Computed values

[RPBE] Pb diffusion along the Σ11 (113)[1-10] symmetric tilt grain boundary in fcc Rh (remark: the same calculation in r2SCAN missed its lab check): relative stability of substitutional Pb (energy above the lowest-energy Pb state there) = 0.00 eV, energy difference between the substitutional Pb–vacancy pair on Rh sites and the most stable state of Pb there = 0.54 eV